ZrIn₃ (space group I4/mmm, No. 139) by r2SCAN+rVV10 => shear modulus 57 GPa, Young's modulus 141 GPa
W2OsB2 (space group Pnnm) by r2SCAN+rVV10 => formation energy -0.28 eV/atom
Mg26CrO27 (space group I4/mmm) by r2SCAN => density 3.69 g/cm³, energy above competing phases 24 meV/atom, cohesive energy 5.23 eV/atom
Zn₁₆TeS₁₅ (space group I-43m, No. 217), (211) surface plane by r2SCAN (remark: may be polar) => surface energy 0.87 J/m2
Y₃Os₈B₆ (space group Fmmm, No. 69), (011) surface plane by r2SCAN+rVV10 => surface energy 2.72 J/m2
ThMg2Si2 (space group P4/mmm), (102) surface by r2SCAN => surface energy 1.16 J/m2
BaGaGeH (space group P3m1, No. 156), (10-11) surface plane by r2SCAN+rVV10 (remark: may be polar) => surface energy 0.89 J/m2
LaRhSn2 (space group Cmcm) by r2SCAN+rVV10 => density 8.09 g/cm³, energy above competing phases 6 meV/atom, cohesive energy 5.11 eV/atom, states at Fermi level 0.44 per eV per atom
Zn₁₆SeS₁₅ (space group I-43m, No. 217) by HSE06 => calculated band gap 3.29 eV
Li2RhPb (space group F-43m), (110) surface by r2SCAN+rVV10 => surface energy 1.03 J/m2
Mo₂OsB₂ (space group Pnnm, No. 58) by r2SCAN+rVV10 => net magnetic moment 0.00 μB/atom
Ga₂₇SiAs₂₆ (space group F-43m, No. 216) by r2SCAN => shear modulus 42 GPa, Young's modulus 106 GPa
Heusler Cu₂HfAl (space group Fm-3m, No. 225), (331) surface plane by r2SCAN+rVV10 => surface energy 2.26 J/m2
Y₂SnTe (space group P4/mmm, No. 123) by r2SCAN+rVV10 => density 5.98 g/cm³, energy above competing phases 19 meV/atom, cohesive energy 4.94 eV/atom, states at Fermi level 0.24 per eV per atom
Heusler Cu2ZrAl (space group Fm-3m), (111) surface by r2SCAN+rVV10 => surface energy 2.14 J/m2
Ga₂₇GeAs₂₆ (space group F-43m, No. 216) by r2SCAN => bulk modulus 72 GPa
Cu₂₆Sb (space group Fm-3m, No. 225) by r2SCAN => formation energy 0.02 eV/atom
YSiI (space group P-3m1) by r2SCAN+rVV10 => barrier to sliding 1.10 meV/Å², barrier to sliding, at the harder gap if there are two 1.10 meV/Å²
AlB2-type NbB₂ (space group P6/mmm, No. 191), (10-11) surface plane by r2SCAN+rVV10 => work function 4.45 eV; vs expt.: NbB2 (P6/mmm): work function 4.07 eV (298 K)
antiperovskite La3InO (space group Pm-3m), (110) surface by r2SCAN+rVV10 => work function 2.80 eV
FeSi₃₁ (space group I-43m, No. 217), (310) surface plane, NSP calculation by r2SCAN (remark: may be polar) => surface energy 1.54 J/m2
ZrCu₂Zn (space group Fm-3m, No. 225), (110) surface plane by r2SCAN+rVV10 => work function 4.07 eV
CeOs₂B₂ (space group Fddd, No. 70) by r2SCAN+rVV10 => volume 14.8 Å³/atom
MgCu₂₆ (space group Fm-3m, No. 225) by r2SCAN => shear modulus 60 GPa, Young's modulus 159 GPa
Sr₂AgO₂Cl (space group R-3m, No. 166) by r2SCAN+rVV10 => density 4.45 g/cm³, energy above competing phases 24 meV/atom, cohesive energy 4.66 eV/atom
zinc-blende InP (space group F-43m), (210) surface by r2SCAN+rVV10 => surface energy 1.06 J/m2; vs expt.: InP (F-43m): surface energy 0.86 J/m² ((110) face, fracture surface energy)
CdZn₃Se₄ (space group P-43m, No. 215), P atom occupying a Se lattice site by r2SCAN, against HSE06's band edges => defect's acceptor level, above the valence-band top 0.59 eV, defect's deepest level, from the nearer band edge 0.59 eV
LaOs4B4 (space group P42/n), (100) surface by r2SCAN+rVV10 => work function 5.09 eV
Ba₂CuO₂Br (space group R-3m, No. 166) by r2SCAN+rVV10 => density 4.85 g/cm³, energy above competing phases -6 meV/atom, cohesive energy 4.90 eV/atom
β-V₂O₅, Zn in an interstitial position by the study of a defect in HSE06 (on r2SCAN+rVV10's structures) => defect's deepest level by HSE06, from the nearer band edge 0.47 eV
LiPtIn2 (space group Fm-3m), (111) surface by r2SCAN => work function 3.50 eV
alpha-GaN, Co atom occupying a Ga lattice site by the study of a defect (r2SCAN, against HSE06's band edges) => defect's formation energy in mid-gap, under the growth that favours it 2.45 eV